Simulation summary

When hexagonal Ru$_{4}$B$_{5}$P (#187) is calculated with r²SCAN, the E$_{f}$ is -0.28 eV atom⁻¹.
When triclinic TaMoTcTe$_{6}$ (#1) is calculated with r2SCAN+rVV10, the E$_{f}$ is -0.36 eV atom⁻¹.